Simulation summary

The neutral Zr self-interstitial in Ge₂TaV₂Zr (P4mm, no. 99) (relative to the pure elements, supercell of 24 atoms) was studied in r2SCAN+SOC, where its E_form equals 8.19 eV. Within mTASK, a (010) film of CdFHO (ca. 11 Å thick, in the ordered crystal's own setting, outermost F sites occupied by Cl) is found to have an electron affinity χ of 3.47 eV. Within revTPSS, AuKTe₂ (P4/mbm, no. 127) is found to have a calculated minimum vertical band gap of 1.111 eV. Fe substituting for Ga in rock-salt GaTe (Fm-3m) (1 in 27) was studied in r²SCAN (remark: doubtful), where its DOS near E_F (about ±0.4 eV) equals 0.376 states/eV per atom. Within HSE06, a neutral vacancy on the Ni sublattice (site 2 of 3) in NNi₃Pd (C2/m, no. 12) (supercell size: 30 atoms) is found to have a DOS near E_F (about ±0.4 eV) of 0.562 states/eV per atom. Mn replacing Zn in Cu₆O₈Zn (Fm3̄m, no. 225) (substituted fraction x = 1/4) was studied in r²SCAN (remark: doubtful: the cells may be in different spin or electronic states, so their differences needn't come from the stated change), where its substitution energy E_sub equals -1.91 eV. Within PBEsol+DMFT, Ni2AuZn (P4/mmm) is found to have a largest long-lived d-shell local moment in the paramagnetic state of 0.245 μ_B and a highest instantaneous on-site magnetic moment of the d electrons of 0.975 μ_B. Ge₂PtTi₆ (P6̄2m, no. 189) was studied in PBEsol+DMFT, where its largest long-lived d-shell local moment in the paramagnetic state equals 0.229 μ_B and its highest instantaneous on-site magnetic moment of the d electrons equals 1.664 μ_B.